Calculated properties

## V_N near the SiO2/Si3N4 interface, 1.1 Å into the amorphous SiO2 from interface 1, at a site bonded to 3 Si
HSE06 results
remark: one site in one model; this method missed its lab check
isotropic Si-29 hyperfine coupling constant of the atom with the largest spin density, charge state 0: -961.7 MHz

## an isolated pair of neutral Ru and I atoms, lowest electronic state found, relative to the separate atoms
scalar-relativistic CCSD(T) results
remark: not checked against measurements
interatomic potential at 2.4 Å: -2.757 eV

## Σ3 [1-10] (55-4)/(-1-18) asymmetrical tilt grain boundary in bcc niobium
r2SCAN results
largest interstitial site radius, taken to the nearest atomic centre rather than the atom's surface: 2.00 Å

## the gas-phase ion-pair formation e⁻ + SO2Cl2 → SOCl2⁺ + O⁻ + e⁻
r²SCAN-D4//ωB97X-D3(BJ) results
remark: not checked against measurements
thermodynamic threshold (T = 0 K): 13.14 eV

## α-quartz SiO2, Cu_i-N_O pair, charge +1, spin 1/2, about C1 symmetry, nucleus: O with 2 Si at 1.67 to 1.68 Å and 1 Cu at 1.93 Å, 1.93 Å from the atom with the most spin
HSE06 results
¹⁷O isotropic hyperfine coupling constant: -12.6 MHz
electron–nuclear dipolar coupling constant T for ¹⁷O (A∥ = A_iso + 2T): -3.89 MHz
CQ(¹⁷O): 5.03 MHz
asymmetry parameter η: 0.75
net unpaired spin inside the atomic Voronoi polyhedron: 0.017 electrons
atomic s spin population ρs (PAW sphere): 0.001 electrons

## amorphous In-Zn-O with In:Zn = 1:3, O atom (bonded to 1 In and 3 Zn; 2.70 Å from the defect) at interstitial H (charge -1; as a hydroxyl; nearest metals In at 2.3 Å, Zn at 2.4 Å, Zn at 2.6 Å, In at 2.7 Å and Zn at 2.7 Å)
r2SCAN results
remark: not checked against measurements; a learned potential made the glass; it may ionize in a larger cell; metals trap two of the electrons, and in HSE06 such forms are almost never as stable as charge +1; without the cell's charged background, about 0.2 eV higher per unit of positive charge; with the core hole its sign may differ
ΔEB(O 1s, initial state) with respect to the pristine-film O average: 0.21 eV
initial-state O 1s core-level binding energy shift relative to the same atom in the defect-free structure: 0.07 eV

## clean NiSi(010) surface (indexed in Pnma with b as the shortest axis), Ti atom (in Cl3Ti; bonded to 3 Cl, and to 3 Si and 4 Ni of the surface) of reacted TiCl4 (split into Cl3Ti (on Ni and Si) and Cl (on Si)), coverage 0.89 per nm²
RPBE ΔSCF on r²SCAN+rVV10 geometries results
remark: not checked against measurements; the thin slab distorts; the surface is metastable, as it has a lower form; other products may be lower; less sure for a transition metal in a compound
Ti 2p3/2 binding energy shift relative to Ti bonded to 4 Cl in gas-phase TiCl4, with the work function of the adsorbate-free surface added: -5.56 eV

## perovskite BaTiO3 with 4 Ti replaced by Sn in a supercell of 8 formula units, one quasi-random cell, stress-free, space group Cc
r²SCAN+rVV10 results
remark: not checked against measurements
effective CN of Ti atoms: 5.2
maximum atomic displacement of Ti relative to its ideal position: 0.16 Å
mean Sn–X distance (X = bonded atom): 2.058 Å
shortest Sn bond length: 2.027 Å
effective CN of Sn atoms: 6
maximum atomic displacement of Sn relative to its ideal position: 0.03 Å

## zincblende GaAs (No. 216), Au_Ga center
r2SCAN results
nearest-neighbour Au–As distance, charge state -1: 2.47 Å
displacement of Au from the lattice site in charge state -1: 0.06 Å
nearest-neighbour Au–As distance, charge state -2: 2.46 Å
displacement of Au from the lattice site in charge state -2: 0.09 Å

## decomposition step of surface-bound cyclic CH2CH2CH2CH2CH2CH to cyclic CH2CH2CH2CH2CHCH plus adsorbed H on Mo(321)
rev-vdW-DF2 results
remark: this method missed its lab check
reaction barrier measured from the adsorbed reactant: 0.17 eV

## [Au(H2O)2]⁺(aq) + C6H5N3(aq) ⇌ [Au(C6H5N3)(H2O)]⁺(aq) + H2O, ligand, in any protonation state: benzotriazole
ωB97M-V/C-PCM//B3LYP-D4 with no outer waters results
remark: the same calculation in ωB97M-V/SMD missed its lab check
common logarithm of the equilibrium binding constant at 25 °C: 10.8

## amorphous In-Ga-O with In:Ga = 1:5, In atom (neighbours O at 2.10, 2.12, 2.18, 2.20, 2.26 and 2.38 Å; nearest metal Ga at 2.95 Å; 4.54 Å from the defect) at an O vacancy holding one H (charge 0; as H on metal; the missing O was bonded to 3 Ga; nearest metals Ga at 1.7 Å, Ga at 1.8 Å, Ga at 2.2 Å, Ga at 3.4 Å and Ga at 3.5 Å)
r2SCAN results
remark: not checked against measurements; a learned potential made the glass; it may ionize in a larger cell; this method's Ga and In couplings were 30 to 70% too small in two measured radicals; the isotropic part lacks core polarization; this form is never the stable one in HSE06
Fermi contact term for ¹¹⁵In: 104 MHz
smallest-magnitude principal value of the ¹¹⁵In hyperfine tensor: 104 MHz
principal value of A(¹¹⁵In) with the second-largest magnitude: 104 MHz
¹¹⁵In hyperfine coupling tensor principal component (largest in magnitude): 106 MHz